BeNaSb (P6_3/mmc) by r2SCAN => magnetic moment per atom 0.00 Bohr magnetons per atom
Ir2NpGe2 (I4/mmm) by r2SCAN (remark: the magnetic order is undecided) => magnetic moment per atom 0.00 Bohr magnetons per atom
TaRbS3 (Pna2_1) by r2SCAN+rVV10 => magnetic moment per atom 0.00 Bohr magnetons per atom
Bi4Te2S (R-3m) by r2SCAN+D4 => magnetic moment per atom 0.00 Bohr magnetons per atom
Zr2ScLiSe6 (P-31m) by r2SCAN+rVV10 => magnetic moment per atom 0.00 Bohr magnetons per atom
ThBiGdO2 (I4mm) by r2SCAN => magnetic moment per atom 0.00 Bohr magnetons per atom
InSnTe (R-3m) by r2SCAN+rVV10 => magnetic moment per atom 0.00 Bohr magnetons per atom
Fe2Mo2O9 (I4/m) by r2SCAN+U => magnetic moment per atom 0.00 Bohr magnetons per atom
Rh2K9O9 (P1) by r2SCAN (remark: the magnetic order is undecided) => magnetic moment per atom 0.00 Bohr magnetons per atom
Li8O7B2 (C2/c) by r2SCAN => magnetic moment per atom 0.00 Bohr magnetons per atom
K3YF6 (P21/c) by r2SCAN+rVV10 => magnetic moment per atom 0.00 Bohr magnetons per atom
Al2BaO4 (R-3) by r2SCAN => magnetic moment per atom 0.00 Bohr magnetons per atom
Os3CoRe4 (Amm2) by r2SCAN => magnetic moment per atom 0.00 Bohr magnetons per atom
xenotime YPO4 by r2SCAN => magnetic moment per atom 0.00 Bohr magnetons per atom
RbTlO2 (I-42d) by r2SCAN => magnetic moment per atom 0.00 Bohr magnetons per atom
Os2RaO6 (P-1) by HSE06 => magnetic moment per atom 0.00 Bohr magnetons per atom
Al2Si3O10H2 (P1) by r2SCAN+D4 => magnetic moment per atom 0.00 Bohr magnetons per atom
PtHg6Cl4 (C2/m) by r2SCAN+rVV10 => magnetic moment per atom 0.00 Bohr magnetons per atom
K2GeBr6 (P-3m1) by rev-vdW-DF2 => magnetic moment per atom 0.00 Bohr magnetons per atom
Ag2Na5Cl7 (R-3m) by r2SCAN+rVV10 => magnetic moment per atom 0.00 Bohr magnetons per atom
HfTiNb2Ru4 (P4/mmm) by PBE => magnetic moment per atom 0.00 Bohr magnetons per atom
Li2MnSiO4 (Cm) by r2SCAN+U => magnetic moment per atom 0.00 Bohr magnetons per atom
CsNaRu2O6 (P-31m) by r2SCAN+rVV10 => magnetic moment per atom 0.00 Bohr magnetons per atom
TiLiKF6 (P4/nmm) by r2SCAN+U => magnetic moment per atom 0.00 Bohr magnetons per atom
NiFe3O5F (P21) by r2SCAN+U => magnetic moment per atom 0.00 Bohr magnetons per atom
Al2Cu5B3S10 (C222) by PBE => magnetic moment per atom 0.00 Bohr magnetons per atom
Al2NiSc (Cmcm) by PBE => magnetic moment per atom 0.00 Bohr magnetons per atom
Bi2Pd2Ba13 (Immm) by PBE => magnetic moment per atom 0.00 Bohr magnetons per atom
IrScTe (F-43m) by r2SCAN+rVV10 => magnetic moment per atom 0.00 Bohr magnetons per atom
Cu3K2RbP2 (R-3m) by r2SCAN => magnetic moment per atom 0.00 Bohr magnetons per atom
KSrCl3 (Pnma) by r2SCAN+rVV10 => magnetic moment per atom 0.00 Bohr magnetons per atom
Sc2TlO3Cl3 (P-3m1) by r2SCAN+rVV10 => magnetic moment per atom 0.00 Bohr magnetons per atom